## HgPo (space group P3121), (10-10) surface, 5.3 Å film
TASK results
E_vac − E_CBM: 3.65 eV

## WSSe (space group Pnnm), two-dimensional structure, 3L
r2SCAN+D3(BJ) results
E_vac − E_CBM: 3.83 eV

## InCdTiCl6(11-20) (space group P312), film thickness 6.6 Å
HSEsol results
E_vac − E_CBM: 3.52 eV

## PtPS(0 0 1) (space group P2_13), film thickness 11.6 Å
r2SCAN results
E_vac − E_CBM: 5.23 eV